Computed values

Q: What does PBEsol give for a Bi_Sn center (next to 4 In, 6 Mg and 2 Sn) in Sn3In2Mg3 (space group No. 2) (1 out of 12)?
A: The lattice parameter along the a axis is 4.270 Å, the unit-cell parameter b is 4.566 Å, the cell parameter along the c axis is 10.30 Å, the doped-site bond distance d_avg, averaged over the 12 nearest neighbours is 3.289 Å and the ΔV_atom/V_atom is 0.734 %.

Q: What does PET-OMat-S (machine-learned potential) give for Ga3N2P(10-10) (space group No. 157) (t_film = 10.2 Å)?
A: The surface formation energy is 0.48 J/m2.

Task: estimate the MACE-MPA-0 (machine-learned potential) result for Sr substituting for Ta in Ba2BiTaO6 (space group R-3) (1 in 4).
Answer: energy of substitution 5.80 eV

Q: What does HSE06 give for CrSb3S8 (space group R-3m)?
A: The DOS near E_F (about ±0.4 eV) is 0.246 states/eV per atom, the spin polarization near the Fermi level is -18.24 % and the largest local magnetic moment (spin contribution) is 2.784 μ_B.

Q: What does r2SCAN give for an As_P center in RuSrP2O8 (space group No. 12) (1 out of 6)?
A: The M_tot per cell is 6 μ_B and the largest local magnetic moment (spin contribution) is 1.254 μ_B.

Task: estimate the PBEsol result for GaAgFr2F6 (space group No. 225).
Answer: calculated widest gap in the density of states around E_F 2.488 eV and calculated energy gap between occupied and unoccupied states 2.488 eV

Q: What does PBEsol give for a neutral V_Sr center (site 2 of 2) in FeSr4SbO8 (space group No. 65) (28-atom cell, μ_i = μ_i(pure element)) (remark: not the ground state)?
A: The formation energy is 5.38 eV.

Task: estimate the TM result for VTiO4 (space group No. 26).
Answer: largest local magnetic moment (spin contribution) 0.976 μ_B

Q: What does BEEF-vdW give for a neutral V_Se center (site 1 of 5) in Cd8S3Se5 (space group No. 156) (48-atom cell, μ_i = μ_i(pure element)) (remark: doubtful: it includes the strain energy of another functional's geometry)?
A: The formation energy is 2.03 eV.

Q: What does rigid-ion Morse (force field) give for CaSr5O6 (space group No. 12) (remark: without LO-TO splitting)?
A: The highest-frequency Γ mode without LO–TO splitting is 479 cm^-1.

Task: estimate the PBEsol result for a (10-10) film of Hf6CuTe2 (about 13 Å thick (on the ordered crystal's own axes), with Ti for the outermost Hf).
Answer: mean nearest-neighbor separation 2.747 Å, out-of-plane distance between the outermost atoms 10.94 Å and nearest-neighbour distance from a substitution site to the rest of the slab 2.723 Å

Task: estimate the LDA result for TiZr2Se3Te3 (space group No. 8).
Answer: calculated VBM–CBM gap 0.00 eV